Relaxed structures from a DFT study of an O vacancy near the interface of amorphous La2O3 on amorphous SiO2

They can include metastable forms and reference structures, such as a clean host or a free molecule. Learned potentials proposed many of the starting structures, and made any amorphous part.

A periodic cell (La36O123Si35), relaxed in HSE06:
194
Lattice="11 0 0 0 11 0 0 0 26.0342" pbc="T T T"
Si 1.35 3.895 0.059
La 4.925 10.455 0.089
O 5.679 8.121 0.259
O 1.018 8.205 0.304
La 1.333 0.884 0.459
O 7.417 10.8 0.608
O 9.982 0.403 0.838
La 8.725 3.022 0.781
O 2.711 3.355 0.837
O 0.107 3.247 0.864
La 10.334 6.501 0.889
O 3.038 10.528 1.09
La 2.822 7.033 1.399
O 6.074 3.312 1.554
O 8.812 4.959 2.209
O 5.397 10.606 2.449
O 9.474 8.223 2.512
La 7.239 9.005 2.527
O 0.914 6.189 2.579
La 6.485 5.347 2.793
O 1.278 0.917 2.948
O 8.591 2.051 2.851
O 4.116 5.704 2.928
La 10.064 0.052 3.292
La 2.739 3.835 3.33
La 6.331 1.591 3.404
O 2.888 8.322 3.354
La 3.151 10.624 3.462
O 6.388 7.481 4.046
O 4.035 2.195 4.097
La 9.575 3.877 4.234
La 0.074 7.518 4.223
O 7.956 10.196 4.407
O 6.946 4.093 4.55
O 0.967 3.69 4.837
O 0.308 9.763 4.833
La 4 7.108 4.95
O 10.115 1.632 5.058
O 3.557 4.876 5.605
O 9.912 5.789 5.639
La 1.263 1.544 5.72
O 6.38 1.473 5.704
O 1.751 7.313 6.021
O 2.962 10.742 5.984
La 7.378 8.491 6.117
La 5.348 3.473 6.199
La 8.46 0.935 6.484
La 1.409 5.111 6.751
O 5.223 8.148 6.852
La 1.295 9.415 6.985
O 8.686 3.025 7.63
O 7.318 10.268 7.634
O 1.435 2.747 7.701
La 4.828 10.496 7.7
O 10.521 10.959 7.723
La 8.743 5.541 7.794
O 8.721 7.834 7.904
O 6.24 4.887 8.085
O 4.997 1.978 8.274
O 10.869 5.201 8.592
O 2.823 9.711 8.603
O 2.884 5.4 8.8
La 4.81 6.779 9.046
La 10.534 2.811 9.214
La 9.266 9.729 9.205
La 3.14 2.935 9.318
La 6.982 2.881 9.311
O 5.201 9.098 9.81
O 8.86 1.339 10.08
O 8.525 4.465 10.174
La 1.154 6.094 10.398
O 0.11 8.55 10.519
O 1.154 3.707 10.688
O 2.571 1.19 10.785
La 2.836 9.77 10.825
O 6.104 6.524 11.132
O 3.194 7.207 11.109
O 4.14 3.688 11.503
O 8.493 9.81 11.5
O 6.457 2.236 11.629
La 6.362 8.816 11.7
La 7.977 5.309 12.143
La 8.543 1.115 12.261
Si 5.304 3.019 12.439
O 4.743 10.399 12.436
La 1.972 2.579 12.48
O 10.751 6.277 12.594
La 10.341 8.744 12.68
La 4.26 6.021 12.762
O 10.944 1.536 12.861
O 1.639 9.776 12.989
O 5.928 4.298 13.2
O 8.827 3.391 13.274
O 1.973 5.001 13.254
O 4.427 1.932 13.382
O 8.239 7.547 13.369
Si 4.5 0.301 13.741
Si 0.617 5.665 13.819
O 5.733 7.601 13.874
O 9.768 10.671 14.094
Si 2.331 10.346 14.327
Si 10.773 0.885 14.351
Si 7.174 7.711 14.588
O 5.848 0.225 14.694
Si 9.486 3.546 14.726
O 10.712 4.63 14.697
O 1.03 6.949 14.813
O 1.262 0.462 14.95
O 10.097 2.115 15.232
O 2.62 9.026 15.279
O 7.351 9.16 15.322
O 3.554 6.423 15.403
O 8.3 4.087 15.726
O 7.483 6.598 15.737
Si 2.292 7.493 15.669
Si 6.639 10.48 15.899
O 5.66 4.828 16.208
Si 7.271 5.148 16.396
O 7.743 0.47 16.568
Si 4.244 5.489 16.599
O 3.125 4.376 16.978
O 5.531 10.101 17.007
O 2.1 7.485 17.279
O 0.993 2.898 17.703
O 4.459 6.499 17.844
Si 8.282 1.151 17.931
O 9.891 1.351 18.009
O 7.611 5.153 17.993
O 7.567 2.58 18.194
Si 2.403 3.537 18.16
Si 3.289 7.49 18.393
O 3.435 2.36 18.553
O 3.883 8.948 18.65
Si 5.202 9.852 18.557
Si 10.762 2.536 18.698
O 9.777 3.815 18.883
Si 8.158 3.922 18.894
O 7.893 0.256 19.196
O 4.878 0.26 19.284
O 6.48 9.11 19.256
O 1.99 4.462 19.432
Si 3.794 1.346 19.758
O 2.734 6.923 19.768
Si 7.644 9.932 20.038
O 0.349 2.128 20.159
O 2.465 0.579 20.257
O 9.074 9.208 20.267
O 7.671 4.036 20.428
Si 2.5 5.53 20.529
O 4.409 2.255 20.949
Si 1.124 1.02 21.062
O 3.883 4.909 21.081
O 0.348 8.193 21.206
O 0.104 10.786 21.167
Si 10.297 9.409 21.334
O 6.978 10.356 21.441
O 1.498 5.922 21.749
Si 4.409 3.596 21.844
Si 7.468 3.819 22.009
Si 1.369 7.481 22.244
O 2.894 8.079 22.198
O 5.89 3.896 22.366
O 1.636 1.589 22.49
O 7.993 2.362 22.521
O 8.17 5 22.835
O 9.604 9.428 22.779
O 4.803 9.691 22.945
Si 6.348 10.139 22.879
O 3.5 3.371 23.163
Si 3.908 8.408 23.394
O 6.368 0.55 23.675
Si 2.462 2.224 23.744
O 0.882 7.795 23.747
O 7.198 9.038 23.695
O 4.92 7.23 23.804
Si 7.548 1.665 23.927
Si 8.774 8.719 23.938
O 9.014 7.144 24.002
Si 8.317 5.7 24.284
O 8.796 0.877 24.614
O 1.369 3.014 24.662
O 3.374 1.37 24.762
O 3.09 8.777 24.757
O 0.967 10.368 24.752
Si 1.387 8.864 24.927
O 6.982 2.734 24.959
O 6.876 6.006 24.993
O 9.206 4.934 25.341
Si 5.519 6.858 25.29
O 9.181 9.316 25.377
La 4.849 3.514 25.727
Si 8.843 10.831 25.905
O 1.35 5.47 25.951
O 4.54 5.792 25.994

A periodic cell (La72O247Si70, charge +2), relaxed in HSE06:
389
Lattice="11 11 0 -11 11 0 0 0 26.0342" pbc="T T T"
Si 1.32 3.905 0.086
O 4.565 5.762 0.068
La -6.076 10.428 0.082
La 4.92 10.404 0.106
Si 1.334 14.851 0.054
O -5.335 8.084 0.271
O 5.739 8.085 0.31
O 0.954 19.144 0.332
O 0.994 8.177 0.37
La -9.7 11.887 0.369
La 1.321 11.846 0.506
O -3.589 10.73 0.602
O 7.399 10.813 0.593
La -2.302 3.003 0.724
O 9.961 11.424 0.804
La -2.298 13.947 0.791
O 2.702 14.345 0.839
O 0.075 3.274 0.894
O 2.687 3.383 0.86
La -0.7 6.479 0.88
O -1.038 11.377 0.876
O 0.092 14.23 0.886
La -0.692 17.421 0.868
O -7.985 10.527 1.067
O 3.048 10.524 1.142
La 2.814 17.924 1.314
La 2.767 6.924 1.449
O 6.118 14.251 1.529
O -5.039 14.213 1.641
O -2.213 4.981 2.148
O -2.253 15.926 2.184
O -5.638 10.554 2.447
La 7.276 8.945 2.501
La -3.791 8.969 2.484
O 5.421 10.52 2.483
O 0.899 17.074 2.549
O -1.468 19.245 2.518
O 0.819 6.116 2.595
O -1.521 8.354 2.632
La -4.501 5.278 2.783
O -9.736 11.956 2.78
O 8.638 13.031 2.816
La -4.562 16.252 2.81
O -2.44 13.011 2.866
O 4.12 16.675 2.889
O 4.076 5.629 3.011
O 1.26 11.875 3.003
La 10.104 11.078 3.248
O -8.228 8.248 3.288
La -7.976 10.605 3.346
La -0.995 11.016 3.338
La 2.754 14.774 3.299
La 2.785 3.65 3.353
O 2.751 8.255 3.418
La 6.367 12.54 3.378
La 3.159 10.601 3.482
La -4.671 12.454 3.548
O 4.066 13.125 4.011
La -1.258 3.857 4.103
O 6.394 7.444 4.051
O -4.616 7.459 4.06
O -7.057 12.907 4.132
La 0.265 18.605 4.091
La 0.153 7.564 4.232
La -1.347 14.878 4.162
O 8.012 10.185 4.408
O -3.201 10.322 4.357
O 6.968 14.99 4.502
O -4.067 14.963 4.584
O 1.001 14.609 4.821
O 0.65 20.919 4.784
O 1.057 3.588 4.856
La -6.987 7.09 4.865
O -0.861 1.608 5.028
La 3.993 7.082 4.973
O 0.277 9.813 4.962
O -0.955 12.658 5.114
O -0.922 5.682 5.592
O 3.577 15.875 5.551
O -0.949 16.757 5.575
O 3.62 4.84 5.718
O 6.322 12.373 5.72
La 1.208 12.496 5.753
La 1.237 1.43 5.885
O 1.812 18.284 5.904
O 2.962 10.734 6.032
O -4.796 12.343 5.993
O 1.783 7.326 6.107
La -3.725 8.598 6.069
La 7.352 8.562 6.094
La 5.346 14.446 6.145
La -5.564 14.568 6.307
La 8.454 11.96 6.417
La -2.528 12.046 6.625
La 1.373 5.087 6.724
La 1.45 16.096 6.665
O -8.127 10.855 6.806
O 5.191 8.197 6.868
O -5.862 8.33 6.861
La 1.313 9.416 7.062
La 1.261 20.251 7.073
O -2.218 2.986 7.597
La -2.266 5.52 7.658
O -2.29 7.838 7.698
O -3.657 10.311 7.749
O 7.307 10.324 7.661
La 4.812 10.591 7.659
La -5.982 10.864 7.733
O 10.589 10.991 7.724
O 1.425 13.767 7.722
O -2.382 14.169 7.657
La -2.122 16.694 7.652
O -2.096 18.985 7.744
O 1.389 2.796 7.762
O -0.547 10.988 7.782
O -4.601 4.737 7.86
O -4.682 16.133 8.039
O 4.945 12.991 8.267
O -5.917 13.22 8.494
O -0.046 16.293 8.507
O -0.127 5.25 8.586
O 2.818 9.827 8.719
O 2.912 5.43 8.949
O 2.928 16.379 8.858
O 2.315 19.26 8.864
La 4.813 6.85 9.009
La -6.548 7.169 8.989
La -1.77 9.608 9.144
La -0.523 2.846 9.235
La 9.205 9.862 9.206
La 6.979 13.901 9.196
La -0.449 13.962 9.243
La -7.95 13.995 9.35
La 3.142 14.008 9.352
La -3.974 14.277 9.402
O 5.212 9.055 9.885
O -6.22 9.526 9.912
O -2.476 4.507 10.079
O 8.83 12.309 10.085
O -2.273 15.783 10.109
O -2.234 12.682 10.182
La 1.201 17.237 10.272
La 1.065 6.151 10.404
O -0.109 8.409 10.491
O 0.056 19.789 10.631
O 1.1 3.747 10.744
La -8.606 9.713 10.697
O 1.144 14.78 10.72
O -8.594 12.183 10.769
La 2.958 9.926 10.925
O 2.645 12.267 10.912
O -4.885 6.872 11.004
O 6.056 6.368 11.229
O 3.153 7.306 11.29
O 3.147 18.369 11.315
O -2.641 9.905 11.401
O 8.393 9.801 11.522
O 6.472 13.458 11.52
O 4.11 14.869 11.523
La -4.773 8.975 11.648
O -6.882 14.512 11.65
La 6.341 8.757 11.775
O -4.297 14.167 11.917
La -3.002 5.415 12.015
La -2.79 16.377 12.122
La 8.404 12.139 12.248
O -5.627 11.941 12.331
La -2.509 12.245 12.291
O 4.957 10.598 12.438
Si -5.735 13.654 12.352
Si 5.355 14.246 12.366
La 1.808 2.577 12.493
O -0.355 6.3 12.62
La -0.805 8.786 12.642
La 1.986 13.672 12.553
La 4.156 6.036 12.714
O -0.304 17.285 12.654
La 4.2 17.152 12.827
La -0.772 19.779 12.753
O -0.16 1.464 12.863
O -9.412 9.729 13.007
O 1.496 9.751 12.998
O -0.005 12.55 13.01
O 6.001 15.543 13.083
O -2.211 3.433 13.179
O 1.895 5.021 13.199
O -2.866 7.643 13.322
O -2.086 14.481 13.32
O 1.976 16.067 13.318
O 4.614 13.161 13.377
O -2.825 18.541 13.407
Si 4.755 11.558 13.7
Si 0.539 5.655 13.812
O -5.359 7.896 13.838
O 5.68 7.495 13.924
Si 0.602 16.698 13.87
O -1.505 10.779 14.002
Si -6.061 11.897 13.953
O -6.203 13.537 13.968
O 9.611 10.654 14.126
O -7.443 11.138 14.172
Si -0.376 0.858 14.368
Si 2.03 10.231 14.432
Si -8.849 10.29 14.383
O 3.314 11.241 14.375
Si -0.391 11.857 14.434
Si 7.112 7.7 14.636
Si -3.909 7.791 14.557
Si -1.602 3.549 14.658
O -0.318 4.558 14.654
O -4.776 11.352 14.728
O 6.075 11.441 14.664
Si -1.489 14.584 14.804
O -0.236 15.631 14.787
O 0.94 6.865 14.876
O 0.979 17.983 14.872
O -9.906 11.395 14.982
O -1.051 2.104 15.201
O 0.879 11.132 15.171
O 2.518 8.919 15.266
O 7.256 9.187 15.277
O -1.005 13.114 15.325
O 3.494 6.358 15.382
O -8.473 9.048 15.356
O -3.613 9.129 15.442
O 3.528 17.472 15.422
O -2.783 4.103 15.638
O -3.677 6.579 15.613
Si 2.223 7.4 15.698
O -2.71 15.154 15.738
Si 2.243 18.501 15.736
O -3.52 17.657 15.826
Si 6.674 10.551 15.892
Si -4.213 10.49 16.01
O -5.329 15.846 16.129
O 5.586 15.785 16.164
Si -3.809 5.145 16.326
Si -3.737 16.188 16.443
Si 4.238 5.462 16.572
Si 4.196 16.476 16.591
O 7.81 11.376 16.695
O -3.101 11.34 16.8
O 5.441 10.238 16.884
O -5.509 10.27 16.945
O 3.058 15.378 16.927
O 3.16 4.326 16.972
O 2.095 7.407 17.311
O 2.094 18.463 17.345
O 0.985 2.936 17.721
O 4.479 6.477 17.806
O 0.966 13.918 17.759
O -3.422 5.169 17.914
O 4.452 17.449 17.854
Si 8.298 12.165 18.016
O -3.432 16.152 18.038
O -1.094 1.37 18.061
Si -2.662 12.148 18.125
O 7.571 13.604 18.149
Si 2.407 3.548 18.177
O -1.063 12.344 18.2
O -3.4 13.584 18.208
Si 2.38 14.576 18.163
Si 3.327 7.479 18.38
Si 5.192 9.915 18.441
Si 3.326 18.482 18.417
O 3.917 8.95 18.549
Si -5.788 9.913 18.497
O -7.058 8.944 18.569
O -7.59 13.355 18.592
O 3.429 13.426 18.578
Si -0.244 2.583 18.725
Si -2.865 3.96 18.847
Si -0.22 13.584 18.813
O -1.243 3.857 18.869
Si -2.854 14.931 18.938
O 6.539 9.21 19.044
O -1.233 14.849 18.955
O -4.44 9.199 19.079
O 4.852 11.284 19.229
O -6.151 11.26 19.309
O 2.02 4.523 19.416
O 7.9 11.382 19.359
O 1.983 15.564 19.387
O -3.108 11.382 19.461
Si 3.778 12.361 19.744
O 2.836 6.961 19.799
Si -7.239 12.34 19.797
O 2.836 17.971 19.837
Si 7.622 9.949 20.007
Si -3.37 9.925 20.064
O 0.353 2.188 20.186
O 9.061 9.233 20.237
O 2.445 11.585 20.225
O -1.93 9.211 20.272
O -8.573 11.575 20.29
O 0.4 13.221 20.271
O -3.369 4.076 20.379
Si 2.539 5.564 20.536
O -3.376 15.019 20.458
Si 2.505 16.561 20.54
O -6.624 13.243 20.992
O 4.398 13.223 20.966
O 3.907 4.91 21.092
Si -9.913 12.047 21.084
Si 1.138 12.021 21.086
O 3.837 15.867 21.119
O 0.357 8.223 21.249
O 0.082 10.815 21.152
O 0.358 19.247 21.202
O 0.038 21.837 21.194
Si -0.709 9.429 21.342
Si -0.732 20.431 21.325
O -4.174 10.103 21.442
O 6.842 10.154 21.397
O 1.514 5.946 21.74
O 1.473 16.953 21.73
Si -6.603 14.596 21.871
Si 4.398 14.562 21.863
Si -3.541 3.832 21.962
Si -3.548 14.807 22.042
Si 1.344 18.501 22.249
Si 1.367 7.488 22.282
O 2.897 8.075 22.269
O 5.886 14.887 22.348
O 2.873 19.098 22.257
O -5.123 14.853 22.421
O 1.604 1.61 22.514
O 1.689 12.498 22.531
O 8.008 13.377 22.464
O -2.986 13.369 22.564
O -2.839 5.011 22.794
O -1.423 9.46 22.782
O -2.857 16.014 22.84
O -1.442 20.379 22.762
Si -4.679 10.062 22.938
Si 6.32 10.086 22.889
O 4.775 9.674 23.096
O -6.232 9.675 23.155
O 3.52 14.315 23.205
O -7.539 14.415 23.179
Si -7.124 8.352 23.476
Si 3.897 8.363 23.484
O -4.601 11.518 23.632
O 6.395 11.543 23.582
O 7.18 9.012 23.73
Si -8.561 13.259 23.749
O -6.089 7.171 23.817
O 0.871 7.775 23.79
O -3.796 9.003 23.772
Si 2.485 13.16 23.781
O 0.829 18.752 23.755
O 4.909 7.178 23.881
Si -2.206 8.702 23.945
Si -3.444 12.632 23.943
Si 7.555 12.664 23.859
O -1.941 7.13 23.966
Si -2.243 19.693 23.954
O -2.005 18.119 24.09
Si -2.653 5.691 24.246
Si -2.696 16.661 24.309
O -2.199 11.848 24.643
O 8.789 11.882 24.582
O 1.34 3.022 24.689
O -10.032 10.301 24.744
O 1.364 13.934 24.683
O 0.982 10.333 24.81
O 3.402 12.33 24.817
O -7.645 12.398 24.761
O -7.956 8.636 24.851
O 3.078 8.7 24.856
O 6.977 13.725 24.897
O -4.068 6.025 24.993
Si 1.377 8.822 24.989
O -4.042 13.66 25.004
O -4.133 16.932 25.043
Si 1.341 19.79 24.954
O -1.763 4.907 25.29
Si -5.453 6.818 25.293
O -1.8 15.854 25.33
Si 5.534 6.815 25.359
O -1.781 9.277 25.392
O 9.176 9.327 25.373
La 4.856 14.444 25.709
La -6.168 14.473 25.755
Si -2.15 10.786 25.922
Si 8.821 10.841 25.878
O 1.331 16.424 25.902
O 1.321 5.48 25.958
O 4.593 16.724 25.992

A periodic cell (La72O247Si70, charge +1, net moment 1 μB), relaxed in HSE06:
389
Lattice="11 11 0 -11 11 0 0 0 26.0342" pbc="T T T"
Si 1.357 3.913 0.031
La -6.147 10.438 0.077
La 4.919 10.455 0.09
Si 1.33 14.837 0.092
O 5.704 8.131 0.244
O -5.368 8.102 0.28
O 0.956 8.219 0.308
O 0.952 19.123 0.306
La -9.678 11.891 0.441
La 1.309 11.835 0.501
O -3.621 10.754 0.567
O 7.414 10.854 0.611
La -2.265 3.046 0.786
O 0.109 3.26 0.823
O 2.713 3.375 0.82
O -1.063 11.386 0.848
La -2.343 13.953 0.778
La -0.673 6.499 0.904
O 9.976 11.426 0.858
O 0.073 14.225 0.907
O 2.697 14.318 0.873
La -0.707 17.403 0.877
O -8.035 10.447 1.091
O 3.033 10.485 1.117
La 2.797 7.099 1.397
La 2.786 17.939 1.351
O -4.975 14.299 1.577
O 6.108 14.299 1.556
O -2.175 4.981 2.229
O -2.251 15.913 2.172
La -3.814 9.028 2.514
La 7.297 8.988 2.473
O -5.675 10.61 2.456
O 5.412 10.581 2.453
O -1.513 19.114 2.514
O 0.913 6.207 2.573
O -1.542 8.321 2.572
O 0.886 17.054 2.575
La -4.515 5.356 2.767
La -4.541 16.329 2.836
O 4.089 5.758 2.94
O -9.693 11.989 2.906
O -2.5 12.998 2.861
O 8.643 13.092 2.885
O 4.118 16.688 2.916
O 1.259 11.855 3
La 2.691 3.915 3.274
La -0.999 11.021 3.304
La 10.103 11.118 3.313
La 2.769 14.804 3.345
O 2.73 19.208 3.35
O 2.76 8.352 3.392
La -7.98 10.511 3.446
La -4.767 12.584 3.437
La 6.392 12.556 3.394
La 3.19 10.633 3.479
O -4.65 7.504 4.044
O 6.366 7.511 4.013
O 4.106 13.178 4.115
La -1.328 14.884 4.139
La 0.209 18.546 4.148
La 0.089 7.561 4.241
O -7.07 13.317 4.219
La -1.458 3.896 4.3
O 8.005 10.218 4.34
O -3.139 10.239 4.417
O -4.05 4.152 4.546
O -4.101 15.072 4.603
O 0.53 20.819 4.702
O 0.97 3.775 4.835
O 1.002 14.63 4.831
La -7.001 7.083 4.943
La 3.961 7.16 4.959
O 0.154 9.793 4.987
O -0.934 12.672 5.047
O -0.789 1.634 5.103
La 1.412 1.642 5.641
O 3.557 15.88 5.589
O -1.007 16.694 5.628
O 3.549 4.974 5.67
O -1.074 5.841 5.661
La 1.204 12.484 5.728
O 6.498 12.522 5.683
O -4.77 12.413 5.761
O 2.929 10.683 6
O -7.957 10.758 5.966
O 1.732 7.363 6.079
La -3.651 8.515 6.102
La 7.313 8.518 6.053
O 1.77 18.315 6.06
La -5.723 14.486 6.212
La 5.35 14.457 6.152
La -2.629 11.966 6.415
La 8.537 11.934 6.531
La 1.391 16.087 6.738
La 1.417 5.156 6.775
O -5.796 8.157 6.879
O 5.173 8.158 6.861
La 1.345 20.455 6.957
La 1.26 9.429 7.064
O -2.258 3.113 7.547
O 7.278 10.263 7.594
O 10.43 10.682 7.638
O 1.443 2.751 7.709
O -3.669 10.302 7.653
La -6.176 10.581 7.659
O 1.47 13.728 7.682
O -2.438 13.97 7.691
La -2.262 16.464 7.717
La -2.233 5.624 7.789
La 4.799 10.478 7.755
O -0.484 11.184 7.824
O -2.477 18.713 7.833
O -2.228 7.92 7.865
O -4.755 4.942 8.067
O -4.779 15.854 8.122
O 4.988 12.999 8.245
O -6.019 12.987 8.358
O -0.098 5.28 8.628
O -0.168 16.098 8.577
O 2.763 9.822 8.69
O -8.226 9.94 8.66
O 2.855 16.372 8.819
O 2.915 5.396 8.885
La -6.219 6.777 9.03
La 4.864 6.763 9.045
La 9.162 9.547 9.13
La -0.453 13.673 9.128
La -0.494 2.928 9.227
La -1.77 9.817 9.179
La 6.99 13.936 9.206
La -4.038 13.91 9.347
La 3.132 13.919 9.324
La -7.893 13.93 9.373
O 5.181 9.095 9.796
O -5.847 9.177 9.875
O 8.857 12.393 9.968
O -2.423 4.491 10.12
O -2.186 12.346 10.142
O -2.567 15.448 10.232
La 1.196 6.112 10.45
La 1.097 17.011 10.406
O -0.17 19.248 10.451
O 0.188 8.556 10.56
O 1.164 3.679 10.737
O 1.087 14.597 10.691
La -8.037 9.83 10.859
La 2.781 9.79 10.905
O -8.326 12.216 10.945
O 2.601 12.188 10.86
O -4.877 6.57 11.071
O 3.168 18.239 11.068
O 6.106 6.552 11.173
O 3.207 7.266 11.183
O 8.418 9.818 11.405
O -2.483 9.787 11.47
O 6.497 13.394 11.514
O -6.742 14.668 11.536
O 4.133 14.779 11.48
La -4.598 8.795 11.696
La 6.32 8.85 11.71
La -3 5.308 12.105
La 8.505 12.126 12.145
O -4.774 12.78 12.221
La -2.922 16.378 12.174
La -2.298 12.087 12.329
O 4.794 10.514 12.445
Si 5.357 14.152 12.361
La 2.001 13.575 12.522
La 1.931 2.553 12.574
O -0.261 6.237 12.631
O -6.171 10.485 12.599
Si -5.731 14.109 12.642
La -0.794 19.688 12.601
La -0.678 8.694 12.675
La 4.224 17.079 12.727
O -0.395 17.189 12.676
La 4.28 6.106 12.783
O -0.054 1.444 12.908
O -9.531 9.596 12.923
O 1.545 9.715 13.124
O 0.077 12.433 13.11
O 5.972 15.428 13.127
O 1.929 16.039 13.142
O -2.182 3.36 13.226
O 2.011 5.017 13.208
O -4.932 15.346 13.214
Si -5.645 11.769 13.332
O -2.149 14.336 13.253
O -2.785 7.534 13.352
O 4.597 13.067 13.352
O -2.846 18.613 13.372
Si 4.728 11.47 13.716
O -6.602 13.085 13.675
Si 0.63 5.591 13.822
O -5.282 7.627 13.849
Si 0.569 16.577 13.827
O 5.667 7.686 13.918
O 9.498 10.663 13.959
O -1.397 10.63 14.071
Si -8.962 10.144 14.324
Si -0.417 0.768 14.352
O 3.346 11.208 14.521
O -4.58 11.463 14.521
Si -0.338 11.748 14.534
O -0.205 4.442 14.621
Si -3.847 7.704 14.578
Si 7.117 7.75 14.62
Si 2.076 10.189 14.558
O 6.093 11.326 14.611
Si -1.528 3.477 14.686
Si -1.526 14.46 14.731
O -0.204 15.42 14.679
O 0.992 6.794 14.913
O 0.962 17.778 14.902
O -10.081 11.112 15.061
O -1.03 2.021 15.233
O -8.482 8.862 15.227
O -3.651 9.143 15.325
O 0.922 11.075 15.32
O -1.07 13.005 15.324
O 3.561 6.337 15.419
O 2.55 8.866 15.376
O 7.339 9.148 15.417
O 3.548 17.325 15.364
O -2.658 4.111 15.682
O -3.544 6.593 15.721
O -2.686 15.108 15.679
O -3.56 17.584 15.705
Si 2.255 18.339 15.687
Si 2.261 7.334 15.753
Si -4.182 10.559 15.843
Si 6.712 10.541 15.901
O 5.699 15.75 16.147
O -5.316 15.754 16.195
Si -3.71 5.133 16.37
Si -3.72 16.137 16.377
Si 4.28 16.398 16.545
Si 4.274 5.415 16.608
O -3.084 11.346 16.734
O 7.832 11.435 16.652
O -5.505 10.37 16.764
O 5.493 10.278 16.927
O 3.172 15.276 16.912
O 3.149 4.312 16.973
O 2.142 18.351 17.302
O 2.121 7.301 17.366
O 0.966 2.939 17.725
O 1.034 13.878 17.743
O 4.526 6.423 17.847
O 4.525 17.403 17.786
O -3.37 5.156 17.966
Si 8.309 12.165 18.008
O -3.345 16.165 17.963
O -1.085 1.358 18.098
Si -2.644 12.15 18.064
Si 2.384 3.557 18.181
O -1.038 12.327 18.168
O -3.352 13.601 18.159
O 7.586 13.601 18.185
Si 2.443 14.543 18.158
Si -5.766 9.942 18.304
Si 3.402 18.445 18.334
Si 3.374 7.43 18.406
O -7.004 8.926 18.369
O 3.934 8.919 18.506
Si 5.207 9.893 18.461
O -7.62 13.372 18.618
O 3.466 13.397 18.64
Si -0.229 2.564 18.758
Si -0.178 13.562 18.774
Si -2.848 3.943 18.905
O -4.41 9.24 18.894
O -1.166 14.846 18.887
Si -2.785 14.948 18.874
O -1.23 3.828 18.957
O 6.526 9.164 19.099
O -6.16 11.248 19.172
O 4.852 11.235 19.29
O 7.884 11.342 19.314
O 2.039 15.594 19.329
O 1.983 4.561 19.393
O -3.113 11.401 19.409
O 2.926 6.942 19.85
Si -7.223 12.302 19.754
Si 3.791 12.324 19.8
O 2.967 17.98 19.794
Si -3.387 9.924 19.959
Si 7.62 9.938 20.02
O 0.414 2.163 20.197
O -1.938 9.226 20.193
O 0.424 13.218 20.245
O 9.058 9.227 20.258
O -8.539 11.517 20.271
O 2.449 11.556 20.265
O -3.385 4.064 20.425
O -3.282 15.063 20.403
Si 2.539 5.544 20.545
Si 2.573 16.579 20.492
O -6.563 13.161 20.961
O 4.409 13.18 21.029
O 3.858 4.808 21.101
O 0.059 10.826 21.138
Si -9.865 12.004 21.081
Si 1.131 12.021 21.093
O 3.87 15.837 21.092
O 0.342 8.233 21.182
O 0.357 19.236 21.184
O 0.057 21.82 21.195
Si -0.733 9.434 21.283
O -4.23 10.009 21.326
Si -0.726 20.422 21.333
O 6.871 10.216 21.416
O 1.517 5.97 21.736
O 1.532 16.979 21.673
Si -6.556 14.513 21.84
Si 4.395 14.546 21.887
Si -3.552 3.827 22.009
Si -3.488 14.852 21.983
Si 1.356 7.526 22.233
O -8.113 8.135 22.222
O 2.872 8.147 22.226
Si 1.37 18.513 22.223
O -5.071 14.854 22.315
O 5.875 14.87 22.401
O -9.325 12.547 22.51
O 1.665 12.515 22.539
O -2.901 13.437 22.535
O 8.01 13.379 22.507
O -1.454 9.444 22.717
O -2.853 5.009 22.835
Si -4.682 10.081 22.845
O -2.853 16.081 22.8
O -1.419 20.378 22.78
Si 6.334 10.111 22.899
O -6.233 9.718 23.118
O 4.78 9.716 23.074
O -7.416 14.286 23.194
O 3.486 14.338 23.213
Si 3.88 8.412 23.44
O -4.557 11.567 23.449
Si -7.122 8.397 23.45
O 6.419 11.545 23.641
O 0.84 7.818 23.732
O -3.814 9.042 23.721
O 7.188 9.013 23.717
O 0.856 18.769 23.728
O -6.101 7.209 23.813
O 4.89 7.218 23.813
Si -8.506 13.187 23.759
Si 2.47 13.167 23.792
Si -2.232 8.722 23.907
Si -3.429 12.666 23.872
Si 7.571 12.678 23.913
O -1.981 7.148 23.959
Si -2.237 19.71 23.972
O -1.998 18.138 24.134
Si -2.682 5.716 24.277
Si -2.715 16.682 24.293
O 1.406 3.026 24.638
O -2.214 11.875 24.614
O 8.826 11.915 24.618
O 1.355 13.921 24.715
O -7.957 8.693 24.819
O 3.051 8.728 24.811
O -10.06 10.32 24.781
O 0.97 10.377 24.757
O -7.64 12.316 24.807
O 3.406 12.336 24.812
Si 1.349 8.861 24.929
O -4.072 13.666 24.936
O 6.988 13.736 24.95
Si 1.339 19.809 24.947
O -4.107 6.038 25.009
O -4.171 16.954 24.99
O -1.792 4.954 25.339
Si -5.489 6.845 25.297
Si 5.503 6.856 25.297
O -1.798 9.313 25.342
O -1.847 15.848 25.316
O 9.166 9.355 25.39
La -6.151 14.543 25.721
La 4.855 14.473 25.737
O 1.345 5.49 25.941
Si -2.182 10.809 25.889
Si 8.843 10.871 25.908
O 1.339 16.407 25.932
O 4.514 5.819 26.03
O 4.551 16.749 25.989
